First-principles data

crystal  space group  case  theory  remark  result
VWB$_{4}$  Pmmm, No. 47  -2% [100] uniaxial strain  DFT-r2SCAN  -  mean density of states in a window of roughly ±0.2 eV centred on E$_{F}$ 0.428 states/eV per atom; E$_{strained}$ − E$_{unstrained}$ 6.201 meV atom⁻¹; uniaxial stress (tension positive) -11.94 GPa
PuRhAl  P-62m  -  BLYP+SOC  not the ground state  calculated bandgap 0.00 eV
ZnGa$_{5}$  Cmmm, No. 65  -  DFT-HSE06  -  calculated bandgap 0.00 eV
Zr$_{3}$VSe$_{8}$  R$\bar{3}$m, No. 166  -  rVV10  without LO-TO splitting  highest-frequency Γ mode without LO–TO splitting 250 1/cm